Simulation summary

Calculations on PtLi2O2 in Immm with r2SCAN yield a modulus of elasticity in shear of 48 GPa and a Young's modulus of 124 GPa.